Calculated properties

Within r²SCAN, Si2HCl (#156) is found to have a calculated density of 1.78 g/cm3, an E_hull (compound itself excluded from the hull) of 82 meV per atom and a cohesive energy of the solid of 3.62 eV per atom. CaScHfN3 (P3112) was studied in r²SCAN, where its K_0 equals 184 GPa.